According to HSE06 on r2SCAN geometries, an O atom (bonded to 1 In and 2 Ga; 3.31 Å from the defect) at an O vacancy holding one H (charge -1; as H on metal; the missing O was bonded to 2 In, 1 Ga and 1 Zn; nearest metals In at 1.7 Å, Zn at 2.2 Å, Ga at 2.3 Å, In at 3.1 Å and Ga at 3.4 Å) in amorphous In-Ga-Zn oxide (In:Ga:Zn = 2:3:1) (remark: such values missed their lab check; a learned potential made the glass; it may ionize in a larger cell; metals trap two of the electrons, and in HSE06 such forms are almost never as stable as charge +1) has a quadrupole coupling C_Q of ¹⁷O of 6.07 MHz.

According to LAK on r2SCAN geometries, an O atom (bonded to 3 In and 1 Ga; 3.58 Å from the defect) at interstitial H (charge +1; as a hydroxyl; nearest metals Ga at 2.4 Å, Ga at 2.5 Å, Ga at 2.5 Å, Ga at 2.6 Å and In at 3.2 Å) in amorphous In-Ga mixed oxide with a molar In-to-Ga ratio of 1:1 (remark: such values missed their lab check; a learned potential made the glass) has a quadrupole coupling C_Q of ¹⁷O of 4.10 MHz.

According to HSE06 on r2SCAN geometries, an O atom (bonded to 3 Ga at 1.86 to 1.95 Å) in amorphous Ga2O3 (defect-free, quenched sample 7) (remark: such values missed their lab check; a learned potential made the glass) has a quadrupole coupling C_Q of ¹⁷O of 5.22 MHz.

At the r²SCAN level, an O atom (bonded to 1 In and 2 Ga; 3.90 Å from the defect) at an O vacancy holding one H (charge -1; as H on metal; the missing O was bonded to 2 In, 1 Ga and 1 Zn; nearest metals In at 1.7 Å, Ga at 2.0 Å, In at 2.4 Å, Zn at 2.7 Å and Zn at 3.4 Å) in low-density amorphous InGaZnO4 (4.75 g/cm³) (remark: such values missed their lab check; a learned potential made the glass; it may ionize in a larger cell; metals trap two of the electrons, and in HSE06 such forms are almost never as stable as charge +1) shows a quadrupole coupling C_Q of ¹⁷O of 4.92 MHz and a field-gradient asymmetry η of 0.44.

At the HSE06 on r2SCAN geometries level, an O atom (bonded to 4 In at 2.07 to 2.41 Å) in In-Ga-Zn oxide (amorphous, 4:1:1 metal atomic ratio) (pristine, quenched model 7) (remark: such values missed their lab check; a learned potential made the glass) shows a quadrupole coupling C_Q of ¹⁷O of 2.74 MHz.

According to LAK on r2SCAN geometries, an O atom (bonded to 2 In and 2 Zn; 3.80 Å from the defect) at an O vacancy holding two H (charge +2; as one H on metal and a hydroxyl; the missing O was bonded to 4 In; nearest metals In at 2.1 Å, In at 2.3 Å, In at 2.3 Å, In at 2.6 Å and Ga at 3.5 Å) in In-Ga-Zn oxide (amorphous, 3:1:2 metal atomic ratio) (remark: such values missed their lab check; a learned potential made the glass) has a quadrupole coupling C_Q of ¹⁷O of 2.35 MHz.

According to HSE06 on r2SCAN geometries, an O atom (bonded to 2 In and 1 Ga at 1.90 to 2.15 Å) in In-Ga-Zn oxide (amorphous, 3:2:1 metal atomic ratio) (pristine, quenched model 3) (remark: such values missed their lab check; a learned potential made the glass) has a quadrupole coupling C_Q of ¹⁷O of 3.84 MHz.

At the HSE06 on r2SCAN geometries level, an O atom (bonded to 2 Ga and 1 Zn; 3.16 Å from the defect) at interstitial H (charge -1; as a hydroxyl; nearest metals Zn at 2.4 Å, Zn at 2.5 Å, Ga at 2.6 Å, Ga at 2.8 Å and Zn at 3.0 Å) in amorphous Ga-Zn mixed oxide with a molar Ga-to-Zn ratio of 1:1 (remark: such values missed their lab check; a learned potential made the glass; metals trap two of the electrons; includes a lasting rearrangement of the glass) shows a quadrupole coupling C_Q of ¹⁷O of 5.03 MHz.